First-principles data

With HSE06, we obtain for Ta (space group Fd-3m, cubic) (remark: doubtful: it includes the strain energy of another functional's geometry) an energy relative to the Cccm structure of 12.48 meV/atom.